We ran r2SCAN+D3(BJ) on tin ditelluride (R-3m) and found that its D(E) averaged from about 0.2 eV below to about 0.2 eV above EF is 0.345 states/eV per atom. We ran HSE06 on PdNiSn4 (P4/mmm) (on the lattice of PdAuSn4) and found that its D(E) averaged from about 0.2 eV below to about 0.2 eV above EF is 0.375 states/eV per atom. We ran PBEsol on YRuAl (P-62m) and found that its D(E) averaged from about 0.2 eV below to about 0.2 eV above EF is 0.593 states/eV per atom, its G_Hill is 41.60 GPa, its modulus of elasticity (Hill average) is 111.8 GPa, its elastic stiffness constant C11 is 164.4 GPa, its elastic stiffness constant C12 is 81.55 GPa and its elastic stiffness constant C13 is 106.4 GPa. When YPt2Zn (P4/mmm) is calculated with LDA, the D(E) averaged from about 0.2 eV below to about 0.2 eV above EF is 0.426 states/eV per atom and the average vF is 6.432 10⁵ m/s. When AgIn2 (Fm-3m) (fixed CuIn2 cell) is calculated with BEEF-vdW, the D(E) averaged from about 0.2 eV below to about 0.2 eV above EF is 0.348 states/eV per atom and the average vF is 12.84 10⁵ m/s. We ran rMS-RPBEl on C49 titanium disilicide (uniaxial strain ε = +1.5% along [001]) and found that its D(E) averaged from about 0.2 eV below to about 0.2 eV above EF is 0.260 states/eV per atom, its strain energy is 2.703 meV per atom and its tension-positive uniaxial stress is 4.082 GPa. We ran HSEsol+SOC on LaNi2P2 (I4/mmm) ((001) biaxial strain, ε = +2%) and found that its D(E) averaged from about 0.2 eV below to about 0.2 eV above EF is 0.293 states/eV per atom. When Mo2SSeTe2 (Pm) is calculated with LDA+SOC, the D(E) averaged from about 0.2 eV below to about 0.2 eV above EF is 0.314 states/eV per atom. When RuPtAl2 (P4/mmm) is calculated with WC, the D(E) averaged from about 0.2 eV below to about 0.2 eV above EF is 0.173 states/eV per atom and the average vF is 7.445 10⁵ m/s. When Sc2HfZn (P4/mmm) is calculated with r2SCAN+rVV10, the D(E) averaged from about 0.2 eV below to about 0.2 eV above EF is 0.909 states/eV per atom and the average vF is 2.469 10⁵ m/s. We ran WC on ErFe2Si2 (I4/mmm) (-2% biaxial strain in the (001) plane) (remark: doubtful) and found that its D(E) averaged from about 0.2 eV below to about 0.2 eV above EF is 4.153 states/eV per atom. We ran HSE06 on In7Zn2 (P-31m) (fixed In7Pb2 cell) (remark: doubtful) and found that its D(E) averaged from about 0.2 eV below to about 0.2 eV above EF is 0.513 states/eV per atom.